Computed values

Mg3Ga2O4 (space group P21/m) | DFT-r2SCAN | heat of formation -2.32 eV atom⁻¹
Co3Ni4Cu (space group P4/mmm) | DFT-r2SCAN | heat of formation 0.01 eV atom⁻¹
BaCa2MnPHF4 (space group R3m) | DFT-HSE06 | heat of formation -2.71 eV atom⁻¹
Mn22PdB6 (space group Fm-3m) | DFT-r2SCAN | heat of formation -0.17 eV atom⁻¹
MgZn2Se3 (space group Imm2) | DFT-r2SCAN | heat of formation -1.04 eV atom⁻¹
Ni2InAlO5 (space group P21) | r²SCAN+U | heat of formation -2.00 eV atom⁻¹
MgPtSn2 (space group I4/mmm) | DFT-r2SCAN | heat of formation -0.29 eV atom⁻¹
Co3Ga4 (space group P4/mmm) | DFT-r2SCAN | heat of formation -0.20 eV atom⁻¹
Sc5Co2Pd4Sn2Sb3 (space group I-4m2) | DFT-r2SCAN | heat of formation -0.89 eV atom⁻¹
Sc2TiIr5B2 (space group P4/mbm) | DFT-r2SCAN | heat of formation -0.97 eV atom⁻¹
CoSbF6 (space group P-1) | r²SCAN+U+rVV10 | heat of formation -2.38 eV atom⁻¹
ZnMo2O5 (space group Immm) | DFT-r2SCAN | heat of formation -1.68 eV atom⁻¹
VSe2 (vanadium diselenide) (space group Pnnm) | r²SCAN+D4 | heat of formation -0.82 eV atom⁻¹
Mg2Pd2H (space group Cmce) | DFT-r2SCAN | heat of formation -0.55 eV atom⁻¹
SrTiO (space group P-1) | DFT-r2SCAN | heat of formation -1.93 eV atom⁻¹
SrSb2Te4 (space group Cmcm) | DFT-r2SCAN | heat of formation -0.59 eV atom⁻¹
SrInAlO4 (space group Pnma) | r²SCAN+rVV10 | heat of formation -2.79 eV atom⁻¹
AlRuVO5 (space group Cc) | r²SCAN+U | heat of formation -2.30 eV atom⁻¹
PdHg4 (space group Im-3m) | r²SCAN+rVV10 | heat of formation -0.12 eV atom⁻¹
D019 Fe3Sn | DFT-r2SCAN | heat of formation 0.06 eV atom⁻¹
CaVO3 (space group P21/m) | DFT-r2SCAN | heat of formation -2.97 eV atom⁻¹
Sb2N2S3F12 (space group C2) | DFT-r2SCAN | heat of formation -1.70 eV atom⁻¹
Cd4Zn7CoMo12O48 (space group C2) | DFT-HSE06 | heat of formation -1.79 eV atom⁻¹
La2MnIrN4 (space group C2/c) | DFT-r2SCAN | heat of formation -0.98 eV atom⁻¹